| Compound | Symmetry | Method | Index of refraction | Double refraction | observed |
|---|---|---|---|---|---|
| O8SnTi3 | Cmmm | PBE0, of the electrons alone, at long wavelengths | 2.310 | 0.206 | - |
| CuHgMn2O6 | P-1 | HSE06, on the structure from r²SCAN+U, of the electrons alone, at long wavelengths | 2.612 | 0.134 | - |
| BaYInO4 | Pca21 | HSE06, of the electrons alone, at long wavelengths | 1.962 | 0.015 | - |
| GaO6Y3 | Cmc21 | r²SCAN, of the electrons alone, at long wavelengths | 1.960 | 0.039 | - |
| RbCa2Nb3O10 | P4/mmm | r²SCAN, of the electrons alone, at long wavelengths | 2.047 | 0.151 | - |
| Ca2Hf3O8 | C2/m | r²SCAN, of the electrons alone, at long wavelengths | 1.897 | 0.186 | - |
| orthorhombic MgSiN2 | Pna21 | PBEsol, of the electrons alone, at long wavelengths | 2.102 | 0.032 | - |
| NbFeSb | F-43m | r²SCAN, of the electrons alone, at long wavelengths | 4.682 | 0.000 | - |
| Gd4Mo4O11 | Pbam | PBEsol+U, on the structure from r²SCAN, of the electrons alone, at long wavelengths | 2.925 | 0.995 | - |
| GdO3RbZn | Cmcm | HSE06, on the structure from r²SCAN, of the electrons alone, at long wavelengths | 1.784 | 0.194 | - |
| Pb2CoWO6 | C2/m | HSE06, on the structure from r²SCAN+U, of the electrons alone, at long wavelengths | 2.449 | 0.066 | - |
| α-Cu3V2O8 | P-1 | HSE06, on the structure from r²SCAN+U, of the electrons alone, at long wavelengths | 2.090 | 0.232 | - |
| Bi2FeGaO6 | R3 | HSE06, on the structure from r²SCAN+U, of the electrons alone, at long wavelengths | 2.391 | 0.093 | - |
| pyrochlore La2Hf2O7 | Fd-3m | HSEsol, of the electrons alone, at long wavelengths | 2.027 | 0.000 | - |
| FeSbO4 (iron antimonate) | Cmmm | HSE06, on the structure from r²SCAN+U, of the electrons alone, at long wavelengths | 2.158 | 0.191 | - |
| wurtzite-derived MoN4Zn3 | - | r²SCAN, of the electrons alone, at long wavelengths | 2.654 | 0.111 | - |
| La3LiO9Ti2 | P21/c | r²SCANh, of the electrons alone, at long wavelengths | 2.174 | 0.026 | - |
| Ba4Ta2O9 | P-62m | r²SCANh, of the electrons alone, at long wavelengths | 1.891 | 0.087 | - |
| Ca3Al2O6 (tricalcium aluminate) | R3 | PBE0, of the electrons alone, at long wavelengths | 1.686 | 0.007 | Ca3Al2O6 (cubic, Pa-3): refractive index = 1.71 (clinker mineral) |
| MgNi4O8 | R-3m | HSE06, on the structure from r²SCAN+U, of the electrons alone, at long wavelengths | 2.570 | 1.106 | - |
| BaGeS3 | P21/c | r²SCAN, of the electrons alone, at long wavelengths | 2.187 | 0.172 | - |
| Mg6O8Si | Fm-3m | PBEsol, of the electrons alone, at long wavelengths | 1.756 | 0.000 | - |
| magnesium aluminate spinel | - | r²SCAN, of the electrons alone, at long wavelengths | 1.704 | 0.000 | refractive index = 1.72 (cubic spinel, ceramic) |
| perovskite strontium cerate | - | PBEsol, of the electrons alone, at long wavelengths | 2.289 | 0.023 | - |